First-principles data

The recoil ejection of N from the surface of bare β-Si3N4(10-10) (PKA: outermost N with 2 N–Si bonds to the surface, E_PKA = 10.2 eV, direction: outward normal, cell: 1.32 nm², temperature: 0 K, one trajectory) was studied in r2SCAN molecular dynamics, where its rise of the N (at 4.73 fs) equals 0.53 Å, its rise of the N (at 10.7 fs) equals 1.06 Å, its rise of the N (at 17.01 fs) equals 1.50 Å, its rise of the N (at 25.98 fs) equals 2.03 Å, its rise of the N (at 36.37 fs) equals 2.54 Å and its rise of the N (at 48.01 fs) equals 3.04 Å.